Computed values

CrO<sub>7</sub>ScV (#1), element: Li by r²SCAN+U -> mean binding energy of Li in the voids 3.53 eV per atom, mean voltage on filling with Li 3.53 V, swelling on filling with Li -3.6 %, Li atoms taken up per formula unit 1, energy above rivals once filled with Li 69 meV per atom
F<sub>4</sub>FeTl (#127) by r²SCAN+U -> largest atomic moment 4.04 μB, magnetisation 0.00 T, lead of parallel spins over the best other order -92 meV per magnetic atom
barium metaborate (#14) by DFT-r2SCAN -> electronic permittivity by r2SCAN 2.91
Na2Si2O5 (Ccc2) by DD-r²SCANH -> calculated band gap 9.0 eV